At the HISS level, Co$_{2}$Mg$_{4}$NiRhSb$_{4}$ (I222, No. 23) shows a calculated bandgap energy of 0.00 eV. According to r²SCAN+D3(BJ), ClH$_{3}$Sn (Cmc2$_{1}$, No. 36) has a heat of formation of -0.17 eV/atom.